Li2CuNbSe2S2 (No. 35)
functional: r2SCAN
elastic shear modulus: 9 GPa
E: 24 GPa

Si4TeO11 (R-3c)
functional: r2SCAN
mean atomic volume: 12.5 Å^3/atom

Mg2VSbO6 (No. 146), temperature: 300, grain: 50
functional: Boltzmann equation in PET-OMat, on a structure that the potential relaxed and DFT didn't
mean LTC in 50 nm grains at 300 K from Boltzmann transport calculations using a machine-learned force field: 3.97 W/mK

ordered Cd0.5Zn0.5Se (No. 156)
functional: r2SCAN
density: 5.42 g/cm³
energy relative to competing phases: 30 meV atom⁻¹
cohesion energy: 2.68 eV atom⁻¹

iron platinum oxide (Fe2Pt2O7) (No. 14)
functional: r²SCAN+U
magnetic moment per atom: 0.00 μB per atom

K2WOF6 (No. 8)
functional: r²SCAN+U+rVV10, harmonic
r2SCAN+U frequency of the lowest zone-center optical mode (imaginary reported as negative): 62 1/cm
highest Γ-point phonon frequency without LO-TO splitting (r2SCAN+U): 974 1/cm
lowest phonon frequency at cell-doubling wave vectors (r2SCAN+U, negative if imaginary): -13 1/cm
largest imaginary phonon frequency (r2SCAN+U, reported as negative, 0 if none): -13 1/cm
maximum phonon frequency (r2SCAN+U): 996 1/cm

technetium iridium silicide (TcIrSi3) (No. 116)
functional: Boltzmann equation in r²SCAN
fraction of the phonon thermal conductivity carried by interband tunneling at 300 K (r2SCAN BTE): 9.00 %
κ_L anisotropy (max/min) at 300 K from the r²SCAN phonon BTE: 1.37
lowest principal lattice thermal conductivity at 300 K from the phonon Boltzmann equation with r2SCAN force constants: 3.64 W/mK
mean phonon Γ/ω (r2SCAN, 300 K): 2.9 %
r²SCAN-calculated mean κ_ph at 300 K: 4.54 W/mK

Ag6Sn9GeP12 (No. 82), temperature: 900, bands: hse06, carriers: electrons, doping: 19
functional: AMSET without the carriers' screening of phonons (r²SCAN's bands fitted to HSE06's, with spin-orbit coupling)
AMSET thermopower at n = 10¹⁹ cm⁻³ and T = 900 K: -356 uV/K
(S²σ)_max (n-type, T = 900 K, AMSET): 30.2 μW/(cm K²)
maximum n-type power factor along the best axis at 900 K (AMSET): 32.5 μW/(cm K²)
AMSET peak σS² along the most favourable axis divided by σS² along the least favourable axis at equal n-type doping and 900 K: 1.3
zT_max (n-type, 900 K, assumed κ_lat): 1.45

cadmium beryllium telluride (CdBe4Te5) (No. 115)
functional: r²SCAN+rVV10
magnetic moment per atom: 0.00 μB per atom

potassium lanthanum selenide (KLaSe2) (No. 166)
functional: r²SCAN+rVV10
density: 4.38 g/cm³
energy relative to competing phases: -104 meV atom⁻¹
cohesion energy: 4.74 eV atom⁻¹

ordered In0.2Al0.8As (10-1) (No. 4)
functional: r²SCAN+rVV10
surface energy γ: 0.93 J m-2

normal spinel magnesium gallium oxide, temperature: 300
functional: Boltzmann equation in the hybrid HSE06
average κ_L at 300 K (HSE06, BTE): 22.27 W/mK
HSE06 lattice thermal conductivity along the least conductive direction at 300 K: 22.3 W/mK
max/min LTC anisotropy at 300 K (DFT-HSE06 + BTE): 1.00
mean frequency-normalised phonon linewidth at 300 K from HSE06 Boltzmann transport: 1.48 %
HSE06 BTE fraction of phonon thermal conductivity arising from intermode tunneling at 300 K: 3.69 %
experiment: thermal conductivity 16.26 W/(m K) (spinel, single crystal, 298 K)

VS3 (P1)
functional: r2SCAN
elastic shear modulus: 10 GPa
E: 27 GPa

cubic boron antimonide
functional: r²SCAN with spin-orbit coupling
bandgap computed using r2SCAN with SOC: 0.76 eV

KTl3Mn2Sn2Te8 (No. 16)
functional: r²SCAN+rVV10
density: 6.50 g/cm³
energy relative to competing phases: -1 meV atom⁻¹
cohesion energy: 3.11 eV atom⁻¹

cesium lead germanide (Cs2PbGe) (No. 5)
functional: r²SCAN+rVV10
elastic shear modulus: 5 GPa
E: 14 GPa